First-principles data

formula, system, theory, remark, result
low-density amorphous structure of InGaZnO4 at 5.24 grams per cubic centimetre, "O atom (of a hydroxyl; neighbours Zn at 2.12 Å (which has 4 O), In at 2.29 Å (5 O), In at 2.60 Å (6 O); H at 0.986 Å; 0.99 Å from the defect) at interstitial H (charge +1; as a hydroxyl; nearest metals Zn at 2.6 Å, Zn at 2.6 Å, In at 2.8 Å, In at 2.9 Å and Ga at 3.2 Å), 1 eV smearing, energy calibration from the experimental ZnO peak position", r²SCAN with a full core hole, such values missed their lab check; a learned potential made the glass, rising-edge energy at 0.25 Mb in the O K-edge absorption spectrum 532.87 eV; O K-edge XAS centroid (528–548 eV) 538.92 eV; photon energy of the 1st of 2 absorption maxima at the oxygen K edge 536.5 eV; O K-edge absorption peak energy (2nd of 2 peaks) 539.1 eV
amorphous 3:1:2 indium-gallium-zinc oxide, "O atom (neighbours In at 2.09 Å (which has 6 O), Zn at 2.15 Å (5 O), In at 2.21 Å (6 O), In at 2.29 Å (6 O)), pristine, quenched model 7, 1 eV broadening, energies calibrated against the measured ZnO peak", LAK with a full core hole on r²SCAN geometries, such values missed their lab check; a learned potential made the glass, rising-edge energy at 0.25 Mb in the O K-edge absorption spectrum 531.38 eV; O K-edge XAS centroid (528–548 eV) 538.23 eV; photon energy of the 1st of 2 absorption maxima at the oxygen K edge 533.7 eV; O K-edge absorption peak energy (2nd of 2 peaks) 537.8 eV
amorphous Ga-Zn oxide (Ga:Zn = 2:1), "O atom (of a hydroxyl; neighbours Ga at 1.89 Å (which has 4 O), Zn at 2.15 Å (4 O), Zn at 2.15 Å (5 O); H at 0.977 Å; 0.98 Å from the defect) at interstitial H (charge +1; as a hydroxyl; nearest metals Ga at 2.3 Å, Zn at 2.6 Å, Zn at 2.6 Å, Ga at 3.1 Å and Zn at 3.1 Å), 1 eV broadening, energy scale calibrated to ZnO's measured peak", r²SCAN with half a core hole, such values missed their lab check; a learned potential made the glass, rising-edge energy at 0.25 Mb in the O K-edge absorption spectrum 534.56 eV; O K-edge XAS centroid (528–548 eV) 540.18 eV; photon energy of the 1st of 2 absorption maxima at the oxygen K edge 538.5 eV; O K-edge absorption peak energy (2nd of 2 peaks) 540.2 eV
a-InGaO (In:Ga = 2:1), "O atom (neighbours In at 2.07 Å (which has 5 O), In at 2.11 Å (7 O), In at 2.27 Å (7 O), In at 2.42 Å (6 O)), pristine, quenched model 5, 1 eV broadening, energies calibrated against the measured ZnO peak", r²SCAN with a full core hole, such values missed their lab check; a learned potential made the glass, rising-edge energy at 0.25 Mb in the O K-edge absorption spectrum 531.22 eV; O K-edge XAS centroid (528–548 eV) 538.57 eV; photon energy of the 1st of 4 absorption maxima at the oxygen K edge 533.1 eV; O K-edge absorption peak energy (2nd of 4 peaks) 536.7 eV; energy position of peak 3 of 4 in the O K-edge absorption spectrum 538.5 eV; O K-edge NEXAFS peak position (4th of 4) 544.6 eV